DFT results

Q: What does rVV10 give for MnSe₄Si [C2/m, No. 12] (biaxial ε_∥ = +0.5%, (100) plane)?
A: The longest distance from Se to its first shell of neighbours is 2.515 Å and the strain normal to the (100) plane is -0.685 %.